We ran HSE06 on r²SCAN geometries on a Ga atom (neighbours O at 1.85, 1.85 and 1.86 Å; H at 1.61 Å; nearest metal Zn at 2.81 Å; 1.61 Å from the defect) at an O vacancy holding one H (charge +1; as H on metal; the missing O was bonded to 2 Ga and 2 Zn; nearest metals Zn at 1.7 Å, Ga at 1.7 Å, Ga at 2.3 Å, Zn at 2.6 Å and Zn at 3.6 Å) in non-crystalline InGaZnO4 (remark: such values missed their lab check; a learned potential made the glass) and found that its ⁷¹Ga QCC (C_Q) is -11.4 MHz and its electric field gradient asymmetry parameter is 0.83.